{"formula": "Hf₃ZrSe₈", "sg": "C2/m, monoclinic", "case": "isolated sheet, 2 layers", "xc": "PBE+D3(BJ)", "electron affinity (EA) [eV]": 5.10}
{"formula": "SrCaSbI(110) slab", "sg": "P4/mmm, tetragonal", "case": "6.6 Å film", "xc": "PBE+D3(BJ)", "IP [eV]": 3.88}
{"formula": "yttrium hexaboride", "sg": "Pm3̄m, cubic", "xc": "DFT (PBE)", "DOS near EF (about ±0.2 eV) [states/eV per atom]": 0.122}
{"formula": "thallous oxide", "case": "isolated sheet", "xc": "r2SCAN+D3(BJ)", "computed largest Eg near the Fermi energy [eV]": 1.274, "computed highest occupied to lowest unoccupied eigenvalue gap [eV]": 1.274}
{"formula": "FeCo2Zn", "sg": "P4/mmm", "case": "(110) surface, 6.1 Å film", "xc": "DFT (PBE)", "computed energy band gap [eV]": 0.00}
{"formula": "Mg3Zn2O5", "sg": "Immm", "case": "(001) surface, 15.1 Å film", "xc": "hybrid DFT (HSE06)", "electron affinity (EA) [eV]": 3.77}
{"formula": "Sc3CoC4", "sg": "Immm", "case": "(100) surface, 6.8 Å film", "xc": "DFT (r2SCAN)", "surface energy σ [J m-2]": 2.34}
{"formula": "Cu2TlS2", "sg": "I4/mmm", "case": "(101) surface, 3.6 Å film", "xc": "DFT (r2SCAN)", "DOS near EF (about ±0.2 eV) [states/eV per atom]": 0.284}